First-principles data

Bi8Te3 (R-3m) was studied in GFN1-xTB (tight binding), where its bulk modulus equals 69 GPa.

MnAu5 (Cmmm) was studied in PET-OMat-S (machine-learned potential), where its bulk modulus equals 128 GPa.

ZnHg4Se2Te3 (I-4m2) (on the lattice of CdHg4Se2Te3) was studied in PBEsol, where its bulk modulus equals 38 GPa.

Within BEEF-vdW, Ge2SnS3 (P-3m1) is found to have a bulk modulus of 55 GPa.

Cu2In2SbSn (R3m, no. 160) (on the lattice of Au2In2SnSb) was studied in MACE-MPA-0 (machine-learned potential), where its bulk modulus equals 30 GPa.

Ca2Al2SiGeO8F2 (C2) was studied in PBEsol, where its bulk modulus equals 123 GPa.

Al2Fe9Ga (C2/m, no. 12) (C2/m order) was studied in MACE-MPA-0 (machine-learned potential), where its bulk modulus equals 171 GPa.

Within PET-OMAD-S+D3(BJ) (machine-learned potential), Ba2O6WZn (Fm-3m, no. 225) is found to have a bulk modulus of 144 GPa.

Bi3InS6 (R3m) was studied in MACE-MPA-0+D3(BJ) (machine-learned potential), where its bulk modulus equals 36 GPa.

Within r2SCAN, Cu2Se2SiTe2Zn (C2, no. 5) is found to have a bulk modulus of 63 GPa.

InMnRh2 (P4/mmm, no. 123) was studied in r2SCAN, where its bulk modulus equals 174 GPa.

Within PET-OMat-S (machine-learned potential), Mn6S4SeTe (Cm, no. 8) (remark: not the ground state) is found to have a bulk modulus of 41 GPa.

AsLuSbY (R3m, no. 160) was studied in PBEsol, where its bulk modulus equals 75 GPa.

MnFePtNi (Pmmm) was studied in PET-OMat-S (machine-learned potential), where its bulk modulus equals 243 GPa.

Within r2SCAN, CoPd5Si3 (I-4m2) is found to have a bulk modulus of 181 GPa.

Hf3Ti3CoSb2 (P-62m) (on the lattice of Hf3Zr3CoSb2) was studied in PET-OMat-S (machine-learned potential), where its bulk modulus equals 80 GPa.

Within MACE-MPA-0 (machine-learned potential), Ir2MgO6 (P4_2/mnm, no. 136) is found to have a bulk modulus of 186 GPa.

Within optB88-vdW, infinite-layer SrCuO2 (P4/mmm) is found to have a bulk modulus of 113 GPa.

Within PET-OMat-S (machine-learned potential), GeHf3Si2Zr3 (P-62m, no. 189) is found to have a bulk modulus of 129 GPa.

Within PET-OMAD-S (machine-learned potential), ZrPtAl (P-62m) is found to have a bulk modulus of 150 GPa.

CdHg2Se5Zn2 (R3m, no. 160) was studied in PBEsol, where its bulk modulus equals 55 GPa.

RbTl3I4 (Cmmm) was studied in AM05, where its bulk modulus equals 14 GPa.

Sn2TaTi3 (P-3m1, no. 164) was studied in PBEsol, where its bulk modulus equals 139 GPa.

Re7V (P4/mmm, no. 123) (on the lattice of VW7) was studied in PET-OMat-S (machine-learned potential), where its bulk modulus equals 250 GPa.